Calculated properties

[DFT-HSE06] interstitial O in non-crystalline In-Zn oxide of metal ratio In:Zn = 1:2, mean over 3 sites with 1 In + 3 Zn around the defect's anion, Fermi level at the conduction band minimum, against ½O2 (remark: a learned potential made the glass; not checked against measurements, and a related check on crystals missed): E^f (q = -2) = -0.78 eV
[PBEsol ΔSCF on r2SCAN+rVV10 geometries] amorphous SiO2 surface with OH at an areal density of 4.1 nm⁻², Zr atom (in ClZr; bonded to Cl, and to 3 O of the surface) of the adsorbed product of the step O-H* + (O)2ZrCl2* → (O)3ZrCl* + HCl (earlier: ZrCl4 binds at O-H and loses Cl as HCl, then the grafted group loses Cl as HCl to another O-H), adsorbed at a surface density of 0.69 × 10¹⁴ per cm² (remark: its lab check passed, but had no case like this; one small patch, and a learned potential made the glass; the surface is metastable, as it has a lower form; its calibration, in a metal, may not carry over; the product may have lower forms; less sure for a transition metal in a compound): Zr 3d5/2 core-electron binding energy (CEBE) from the adsorbate-free substrate's vacuum level on a scale anchored to one measured line = 188.11 eV
[BEEF-vdW on rescaled rev-vdW-DF2 geometries] substitutional Br at a lattice site 2.2 Å below the stepped Rh(211) surface (remark: the same calculation in rev-vdW-DF2 missed its lab check on pure metals): formation energy of substitutional Br on the Rh site relative to HBr(g) − 1/2 H2(g) and Rh(s) = 2.87 eV, seg. energy (ref. like site at depth 4.5 Å, negative favors this site) = -0.41 eV
[a collision-limit estimate on ωB97M(2)//PBE0-D3(BJ)] gas-phase reaction Zn(NH2)(NMe2) → Zn(NMe2) + NH2 (remark: not checked against measurements): upper limit of log10 k∞ (k∞ in s⁻¹) at 200 °C = -21.9, upper limit of log10 k∞ (k∞ in s⁻¹) at 300 °C = -14.9, upper limit of log10 k∞ (k∞ in s⁻¹) at 400 °C = -10.0
[r2SCAN+rVV10] Pca21-phase ZrO2 in which Ge fills adjacent cation planes normal to b in turn, on 6.25% of the cation sites, mechanically free Zr30Ge2O64 cell, single-domain switching by way of Pbcm, oxygen traversing the cation layers (remark: this method missed its lab check; real films switch at far lower fields): Ec (intrinsic, max. path slope, forward) = 16.9 MV/cm, Ec (intrinsic, max. path slope, backward) = 17.2 MV/cm
[r2SCAN with spin–orbit coupling] CrB-type MoB, r2SCAN-relaxed structure, c < a < b: ρλ along the a axis at constant λ = 9.24 ×10⁻¹⁶ Ω m², ρ₀λ product along b (constant mean free path approximation) = 7.92 ×10⁻¹⁶ Ω m², ρλ along the c axis at constant λ = 5.69 ×10⁻¹⁶ Ω m², resistivity scaling figure of merit ρλ (constant-λ approximation, from orientation-averaged σ) = 7.31 ×10⁻¹⁶ Ω m²
[rev-vdW-DF2] single Ru adatom on bare Si0.5Ge0.5(100), with buckled dimers (p(2×2)), including reactive configurations with the surface (remark: the same calculation in r2SCAN+rVV10 missed its lab check; it reacts with the surface, and a lower structure may well be missing): binding energy relative to the free atom (positive = bound) = 5.37 eV
[DFT-r2SCAN] a-InGaZnO4 cooled at a rate of 3 × 10¹² K/s, Zn atom (bonded to 5 O at 1.93 to 2.25 Å), pristine, quenched model 5 (remark: such values missed their lab check; a learned potential made the glass): ⁶⁷Zn quadrupolar coupling constant C_Q = -6.1 MHz, quadrupolar asymmetry = 0.15